formula & symmetry & case & lab value & functional & electron work function [eV] \\
\hline
rock-salt TiN & Fm-3m & (001) surface, 16.8 Å film & TiN (Fm-3m): work function 4.7 eV & PBE & 2.86 \\